Task: estimate the LDA result for Y-doped, O-deficient tetragonal ZrO2 (P42/nmc) with Y on 6.25% of cation sites and compensating vacancies on 1.56% of O sites (clamped to the polar phase's (111) plane at -2% biaxial strain, in its own lowest orientation, one quasi-random Zr30Y2O63 cell) (remark: the same calculation in r2SCAN+rVV10 missed its lab check).
Answer: energy difference from the polar Pca2_1 film, E − E_film(Pca2_1) -38.8 meV per formula unit